Computed values

| crystal | space group | method | states at the Fermi level per eV per atom of its element (Ce 5d) | states at the Fermi level per eV per atom of its element (Ce 4f) | states at the Fermi level per eV per atom of its element (Ni 3d) |
|---|---|---|---|---|---|
| hexagonal CeNi₅ | P6/mmm | r2SCAN | 0.35 | 0.95 | 0.61 |